Computed values

According to r2SCAN+D4, LiAgCl4 (#15) has a density of 3.16 g/cm³ and an energy above competing phases of 17 meV/atom. According to r2SCAN, Y5MgAl3 (#193) has a root-mean-square Fermi velocity of 2.44 10⁵ m/s, a plasma frequency along a of 1.81 eV, a plasma frequency along b of 1.81 eV and a plasma frequency along c of 2.75 eV. According to r2SCAN, Li2HfZr3N6 (#12) has a calculated band gap of 0.94 eV. At the HSE06 level, BiCuPdSe3 (#19) shows a calculated band gap of 1.00 eV. At the r2SCAN level, the neutral Cd vacancy (V_Cd) in MgCd2S3 (#36) shows a change of the net moment by a vacancy of 0.00 μB. At the HSE06+D3 level, Sc3BO6 (#36) shows a calculated least direct gap of 5.68 eV, a density of 4.09 g/cm³ and an energy above competing phases of 40 meV/atom. According to HSE06, BaAg2SiSe4 (#121) has a calculated band gap of 1.22 eV. In the lab, it shows a band gap of 1.83 eV (tetragonal). According to RPA, on RPBE's structures, a B2 ZrRu(110) slab (#221) has an adsorption energy of CO in the RPA of -1.92 eV.